First-principles data

monoclinic HfO2 [P21/c], Rh on Hf's site, charge +2, spin 3/2, about C1 symmetry, nucleus: O with 1 Rh at 2.13 Å and 3 Hf at 2.20 to 2.45 Å, 2.13 Å from the atom with the most spin | DD-PBE0 on HSE06 geometries (remark: a lower, rearranged state exists) | isotropic hyperfine parameter a for ¹⁷O: -4.56 MHz | ¹⁷O dipolar hyperfine coupling T (A∥ = a$_{iso}$ + 2T): -2.35 MHz | ¹⁷O C$_Q$: -4.40 MHz | local spin population from Voronoi analysis: 0.067 electrons
NbBr$_5$ + SiCl$_4$ → NbBr$_4$Cl + SiBrCl$_3$ (gas-phase ligand exchange) | transition-state theory with Eckart tunneling on PW6B95-D3(BJ)//ωB97X-D3(BJ) (remark: not checked against measurements) | log₁₀ of the rate coefficient in cm³ molecule⁻¹ s⁻¹ at 100 °C in the high-pressure limit: -27.5 | log₁₀ of the rate coefficient in cm³ molecule⁻¹ s⁻¹ at 200 °C in the high-pressure limit: -24.9 | log₁₀ of the rate coefficient in cm³ molecule⁻¹ s⁻¹ at 300 °C in the high-pressure limit: -23.2 | log₁₀ of the rate coefficient in cm³ molecule⁻¹ s⁻¹ at 400 °C in the high-pressure limit: -22.0